First-principles data

Q: What does r2SCAN+rVV10 give for a sodium-on-indium substitution (Na_{In}) in indium phosphide?
A: The number of singly occupied orbitals in the -1 charge state is 1 and the number of singly occupied orbitals in the -2 charge state is 0.0.

Task: estimate the DFT (r2SCAN) result for a strontium substitutional (Sr_{Si}) in silicon.
Answer: number of singly occupied orbitals in the +2 charge state 0.0, number of singly occupied orbitals in the +1 charge state 1, number of singly occupied orbitals in the 0 charge state 0.0, number of singly occupied orbitals in the -1 charge state 1, m_loc(Sr), q = +1, PAW-sphere projection 0.07 μ_B and m_loc(Sr), q = -1, PAW-sphere projection 0.01 μ_B

Q: What does r2SCAN+rVV10 give for a chlorine substitutional (Cl_{Te}) in t-tellurium?
A: The number of singly occupied orbitals in the +1 charge state is 0.0, the number of singly occupied orbitals in the 0 charge state is 1, the number of singly occupied orbitals in the -1 charge state is 0.0 and the m_loc(Cl), q = 0, PAW-sphere projection is 0.04 μ_B.

Q: What does DFT (r2SCAN) give for Cr on Hf's site in HfZrO4 (P21) (an ordered alloy)?
A: The number of singly occupied orbitals in the +2 charge state is 0.0, the number of singly occupied orbitals in the +1 charge state is 1, the number of singly occupied orbitals in the 0 charge state is 2, the number of singly occupied orbitals in the -1 charge state is 3, the number of singly occupied orbitals in the -2 charge state is 4 and the m_loc(Cr), q = +1, PAW-sphere projection is 1.13 μ_B.

Q: What does DFT (r2SCAN) give for a barium-on-silicon substitution (Ba_{Si}) in beta-silicon nitride (P6_3/m)?
A: The number of singly occupied orbitals in the -1 charge state is 1 and the number of singly occupied orbitals in the -2 charge state is 0.0.

Task: estimate the DFT (r2SCAN) result for Pd on C's site in 4H-SiC (P63mc) (on the 2b site with 4 Si neighbours at a mean 1.88 Å).
Answer: number of singly occupied orbitals in the +2 charge state 0.0, number of singly occupied orbitals in the +1 charge state 1, number of singly occupied orbitals in the 0 charge state 0.0 and m_loc(Pd), q = +1, PAW-sphere projection 0.04 μ_B

Q: What does DFT (r2SCAN) give for Ce on Ge's site in zinc-blende GeSi (F-43m) (remark: the spin is unsure)?
A: The number of singly occupied orbitals in the +1 charge state is 1, the number of singly occupied orbitals in the 0 charge state is 2, the number of singly occupied orbitals in the -1 charge state is 1, the m_loc(Ce), q = +1, PAW-sphere projection is 0.97 μ_B, the m_loc(Ce), q = 0, PAW-sphere projection is 1.03 μ_B and the m_loc(Ce), q = -1, PAW-sphere projection is 0.94 μ_B.

Task: estimate the r2SCAN+rVV10 result for a platinum-on-boron substitution (Pt_{B}) in h-boron nitride (remark: the spin is unsure).
Answer: number of singly occupied orbitals in the +1 charge state 0.0, number of singly occupied orbitals in the 0 charge state 1, number of singly occupied orbitals in the -1 charge state 2, number of singly occupied orbitals in the -2 charge state 1, number of singly occupied orbitals in the -3 charge state 0.0 and m_loc(Pt), q = 0, PAW-sphere projection 0.42 μ_B